First-principles data

At the GGA-PBE level, In2AlSb3 [P3m1] (+2% axial strain in the [11-20] direction) shows a volume per atom of 35 A^3/atom.

According to GGA-PBEsol, rocksalt zirconium nitride has an elastic stiffness c44 of 124.6 GPa, a Poisson's ratio (Voigt–Reuss–Hill average) of 0.250, a longitudinal wave velocity of the polycrystalline aggregate of 8.108 km s⁻¹, a polycrystalline shear wave velocity of 4.683 km s⁻¹ and a θ_D from the mean sound velocity of 679.9 K. When it is measured, the C44 is 138 GPa (rock salt), the Poisson's ratio is 0.25 and the Debye temperature is 515 K (B1, calorimetric, computed per mole of metal atoms, not per mole of all atoms, low-temperature specific heat).